We ran r2SCAN with a full core hole on an O atom (neighbours Zn at 1.94 Å (which has 4 O), Ga at 1.95 Å (5 O), Zn at 2.04 Å (4 O), In at 2.17 Å (5 O)) in low-density non-crystalline InGaZnO4 (mass density 5.24 g/cm³) (defect-free, quenched sample 2, 1 eV broadening, energy scale calibrated to ZnO's measured peak) (remark: not checked against measurements; a learned potential made the glass) and found that its σ_peak (O K-edge absorption, 1st of 2 peaks) is 0.97 Mb and its σ_abs at O K-edge peak 2 of 2 is 1.02 Mb.
We ran PBEsol + Boltzmann transport with a constant mean free path on hexagonal YMgAg [P-62m] (r2SCAN structure) (remark: not checked against measurements) and found that its transverse orbital magnetoresistance ratio averaged over three axes for field times mean free path of 100 T nm is 1.6 %, its transverse orbital magnetoresistance ratio averaged over three axes for field times mean free path of 1000 T nm is 42 %, its longitudinal orbital magnetoresistance Δρ/ρ at Bℓ = 100 T nm, averaged over three axes is 0.94 % and its longitudinal orbital magnetoresistance Δρ/ρ at Bℓ = 1000 T nm, averaged over three axes is 18 %.